wurtzite-type AlN with gallium substituted on 8.33% and yttrium on 8.33% of the cation sites, σ = 0, single SQS configuration, Al40Ga4Y4N48 | r²SCAN+rVV10 | vL along c at constant D: 9.81 km/s
clean RuAl(110), surface Al atom (bonded to 6 Ru and 4 Al, and to Cl of the adsorbate; level with the adsorbate-free surface's top heavy atom) beside reacted SiH2Cl2 (split into ClSi (on Ru), 2 × H (on Ru) and Cl (on Al and Ru)), θ = 1.00 nm⁻² | RPBE ΔSCF on r²SCAN+rVV10 geometries (remark: its lab check passed, but had no case like this; other products may be lower) | Al 2p3/2 binding energy shift relative to the substrate peak: 0.98 eV
mono-Cl-terminated Si(100)-(2×1) (one Cl bonded to each dimer atom), etch step (*Ge)(*Si)SiCl2 + Cl2(g) → (*Si)SiCl3 + *GeCl (Cl2 breaking the Si-Ge back bond; once the site has reacted with 1 Cl2; Ge in place of one of the site's Si neighbours), 1.18 nm² supercell | RPBE//r²SCAN+rVV10 (remark: not checked against measurements; includes the strain of a crowded layer) | adsorption energy E_ads prior to reaction, with negative values for exothermic adsorption: 0.33 eV | ΔE from the separated reactants to the product: -1.11 eV
amorphous SiO2 slab bearing 4.1 OH per square nanometer of surface, band of the antisymmetric Si-Cl stretch of Cl bonded to Si (mixed with the motion of the slab's own bonds; the higher in wavenumber of 2 such; one mode per cell) at the reacting site after the step O-H* + SiCl4 → O-SiCl3* + HCl, 1.5 nm² surface cell | GGA-PBEsol (remark: such values missed their lab check in r2SCAN+rVV10; one small patch, and a learned potential made the glass; the product may have lower forms; less sure, as it couples to atoms that were held) | harmonic vibrational frequency: 625 cm⁻¹
gaseous AlHF2, name: difluorohydridoaluminium | r²SCAN-D4//ωB97X-D3(BJ) | adiabatic ionization energy: 11.73 eV
the gas-phase reaction [BCl2(NEtMe)]2 → 2 BCl2(NEtMe) | r²SCAN-D4//PBE0-D3(BJ) (remark: not checked against measurements) | ΔH_diss(298 K): 43.2 kJ/mol
the gas-phase dissociation Nb(O)H⁻ → NbO⁻ + H | ωB97M-V//ωB97X-D3(BJ) (remark: not checked against measurements; a ground state's spin is unsure) | dissociation energy (T = 0 K): 2.70 eV
interstitial Cl in amorphous In-Ga-Zn oxide (In:Ga:Zn = 4:1:1), at a site where it rests at charge -1 as a chloride ion, with Cl bonded to In at 2.61 Å, In at 2.65 Å, In at 2.91 Å, In at 2.92 Å, Fermi level at the conduction band minimum, against ½Cl2 | r²SCAN (remark: a learned potential made the glass; not checked against measurements; one site in one model; includes a lasting rearrangement of the glass) | formation energy at charge -1: -0.18 eV